* Cu3Cr4(PO4)6 (space group P-1): r²SCAN+U formation energy -2.22 eV per atom
* Zr2CuAs4 (space group P-4m2): r2SCAN formation energy -0.80 eV per atom